compound	space group	system	observed	method	remark	formation energy from the elements [eV per atom]
Ba3Al2Ge2	No. 71	-	-	HSE06	doubtful: it includes the strain energy of another functional's geometry	-0.5
Ag5Ga4	No. 139	-	-	MS1	doubtful: it includes the strain energy of another functional's geometry	0.0
MgCdHf2Ti2O10	No. 8	-	-	PBEsol	-	-3.0
V2Sn2S3Se5	No. 8	free-standing 2D crystal, 1 layer	-	rVV10	-	-0.4
Ti2MnF9	No. 164	-	-	HSE06	-	-3.4
FrCsAu6Se4	No. 12	-	-	r2SCAN	-	-0.5
Li2CdSiTe4	I-42m	-	-	rMS-RPBEl	-	-0.5
Pd9Sn2Pb	No. 164	-	-	LDA	-	-0.5
AuAg	No. 164	-	Ag0.5Au0.5 (alloy, Fm-3m): formation enthalpy -0.95 kcal/mol (solid solution)	PBEsol+D3(BJ)	doubtful: it includes the strain energy of another functional's geometry	0.0
ZrAuIn	No. 189	-	-	r2SCAN+SOC	doubtful: it includes the strain energy of another functional's geometry	-0.6
Ru3PtNi2	Pmma	-	-	r2SCAN	-	0.2
SnSi3	No. 8	-	-	PBEsol	-	0.2
Mn4GaC2As	No. 187	-	-	r2SCAN	doubtful: it includes the strain energy of another functional's geometry	-0.1
Pt2Ni12Si7	No. 174	-	-	r2SCAN	-	-0.5
In4PbGe3Te4	No. 6	-	-	vdW-DF3-opt1	doubtful: it includes the strain energy of another functional's geometry	-0.1
In2Ga2S3Se	No. 8	-	-	LDA	-	-0.6
Nb3Ru3GeSi2	P-62m	-	-	LAK	doubtful: it includes the strain energy of another functional's geometry	-0.6
Ir12SnGe3	P-42m	-	-	PET-OMat-S (machine-learned potential)	-	0.0
Zr4NbZn5	No. 123	-	-	HSE06	doubtful: it includes the strain energy of another functional's geometry	-0.2
La2NiSn4	Amm2	-	-	WC	doubtful: it includes the strain energy of another functional's geometry	-0.7
MgSc2Pd4Sn	R-3m	-	-	PET-MAD-S 1.6 (machine-learned potential)	-	-0.9
Rh2Si	No. 62	-	-	LDA	doubtful: it includes the strain energy of another functional's geometry	-0.7
B6AlInSb6As2	No. 42	-	-	MACE-MPA-0 (machine-learned potential)	-	0.3
Hf2Sn3S9Se	Cm	sheet, 1 layer	-	PET-MAD-S 1.6+D3(BJ) (machine-learned potential)	-	-1.0